Computed values

r²SCAN + Boltzmann transport with a constant mean free path gives RhBi2 in P21/c (r2SCAN structure, axes b < a < c) (remark: this method missed its lab check; the bands' parts of the mean Hall coefficient nearly cancel, so unequal scattering could change even its sign; so anisotropic that a polycrystal's value can lie far from the mean) a n<sub>H</sub>(295 K) from the magnitude of the mean Hall coefficient of 0.508 ×10²² cm⁻³ and a Hall mobility μ<sub>H</sub> at 295 K per nanometer of mean free path of 2.09 cm²/Vs.
r²SCAN+rVV10 gives the reaction [C4H12NSi]* + Ru(tmm)(CO)3 → [C4H12NSi]Ru(tmm)(CO)2* + CO (Ru(tmm)(CO)3 = tricarbonyl(trimethylenemethane)ruthenium) at a full inhibitor layer of bis(dimethylamino)dimethylsilane (bound by SiMe2(NMe2)2 + H* → SiC4H12N* + C2H7N; 2.0 per nm²), less one molecule per cell, on β-Si3N4(0001) with 6.0 OH and 6.0 NH per nm² (1.50 nm² cell) (remark: not checked against measurements; the slab has a lower form) a ΔE<sub>rxn</sub> (separated reactants → adsorbed products) of 1.03 eV and an energy of the separated products relative to the separated reactants of 1.04 eV.
r²SCAN+rVV10 gives the etch step (*O)3Si(NH2) + HF(g) → (*O)3SiF + NH3(g) (HF replacing NH2) on (101) surface of α-cristobalite SiO<sub>2</sub> with a single-silanol density of 4.9 nm⁻² (periodic slab with a lateral area of 1.63 nm²) an outward dipole difference per cell, μ<sub>final</sub> − μ<sub>initial</sub>, between the surfaces after and before the step, with any gaseous product desorbed of -0.15 e Å.
r2SCAN gives an O atom (neighbours Ga at 1.82 Å (which has 4 O), In at 2.10 Å (5 O), In at 2.25 Å (6 O); 2.72 Å from the defect) at interstitial H (charge -1; as H on metal; nearest metals In at 1.8 Å, In at 1.9 Å, In at 2.6 Å, Zn at 3.2 Å and In at 3.6 Å) in a-InGaZnO<sub>4</sub> (cooling rate 270 K/ps) (remark: such values missed their lab check; a learned potential made the glass; usually not the lowest form at this charge) a ¹⁷O quadrupole coupling constant (C_Q) of 3.93 MHz and a quadrupolar asymmetry parameter η<sub>Q</sub> of 0.34.